SevenNet-l3i5 (machine-learned potential) run on orthorhombic barium strontium copper phosphide (BaSrCuP2) (#36) finished: V/N = 27.3 A^3/atom
vdW-DF-cx run on trigonal Ir7Ge2Si2 (#156) finished: computed band gap Eg = 0.00 eV
WC run on orthorhombic zirconium cobalt nickel silicide (Zr2Co3NiSi4) (#21) (remark: doubtful: the smearing may have much effect on the result) finished: maximum local spin moment = 0.000 Bohr magnetons
GGA-PBEsol run on rhombohedral Mg-Sc-Pd compound Mg2ScPd9 (#166), lattice fixed to that of Mg2ScNi9 finished: computed band gap Eg = 0.00 eV